| crystal | space group | case | method | remark | result |
|---|---|---|---|---|---|
| monoclinic Ir3 Mg2 Zn6(001) surface | C2/m | thickness t = 9.5 Å | r²SCAN+SOC | - | surface energy 1.51 J/m² |
| monoclinic As3 Br1 O6 Pb2 | P2₁/m | Sn-for-As substitution (site 1 of 3), 1 of 12 replaced | DFT (r2SCAN) | doubtful: differences from other cells or methods may come from unequal k-meshes, smearings or other settings | largest spin moment on one atom 0.133 μB |
| Zn6S5Te | C2 | (100) surface, 17.4 Å film | r²SCAN+D3(BJ)-ATM | - | surface energy 0.65 J/m² |
| rhombohedral C3 P2 Ti5 | R3̄m | neutral missing Ti atom (site 1 of 3), 40 atoms per supercell, pure elements as reference | DFT (r2SCAN) | - | defect formation energy 7.68 eV |
| Co5RuGe2Si | Amm2 | - | optPBE-vdW | - | net moment 0.60 μB per atom |
| orthorhombic C1 Si6 Sn3 | Imm2 | - | MACE-MPA-0 (machine-learned potential) | - | volume 22.0 Å³ per atom |
| trigonal Cl2 P1 Rh1 | P3m1 | - | r²SCAN+rVV10 | - | mean electron mass 0.62 electron masses |
| monoclinic Ga4 Y5 | C2/m | - | DFT (r2SCAN) | - | lattice constant a 10.90 Å; lattice constant b 4.419 Å; lattice constant c 10.02 Å; density 5.386 g/cm³; mean distance to the nearest neighbour 2.833 Å; β of the conventional cell 112.4 ° |